Computed values

Calculations on gas-phase Si$_{2}$H$_{6}$ activation by RhH(PF$_{3}$)$_{3}$ through oxidative addition to yield RhH(SiH$_{3}$)$_{2}$(PF$_{3}$)$_{3}$ with r2SCAN-D4//ωB97X-D3(BJ) (remark: the same calculation in ωB97M-V missed its lab check on transition metals' reaction enthalpies) yield a H(products) − H(reactants) at 298 K of -137.6 kJ mol⁻¹.
With PBEsol ΔSCF on r2SCAN geometries, we obtain for a N–S defect pair (N$_{P}$–S$_{P}$) in ZB indium phosphide (charge +1, atom: In with 1 N at 2.22 Å, 2 P at 2.56 Å and 1 S at 2.70 Å, 2.2 Å from the defect) (remark: such values missed their lab check, which had only other elements; one k-point can split like atoms by about 0.3 eV) an In 3d core-electron binding energy shift (ΔCEBE) relative to the pristine lattice of 0.62 eV.
Calculations on Mg on Hf's site next to Ta on Hf's site in HfO2 (Pca21) (charge 0, spin 1/2, about C1 symmetry) with PBEsol on HSE06 geometries (remark: this charge is never the stable one; the electron may be partly the host's own) yield a N↑ − N↓ summed over all Hf atoms of -0.02 electrons, a N↑ − N↓ summed over all Mg atoms of 0.00 electrons, a N↑ − N↓ summed over all O atoms of 1.03 electrons and a N↑ − N↓ summed over all Ta atoms of 0.00 electrons.
Calculations on CF2C(O)CC(CF2)O adsorbed on Al/Cu-terminated η2-CuAl(001) (axes b < c < a) with RPBE//rev-vdW-DF2 (remark: the same calculation in rev-vdW-DF2 missed its lab check) yield a reaction energy of formation from gaseous H$_{2}$O, CH$_{4}$, HF and H$_{2}$ of 10.82 eV.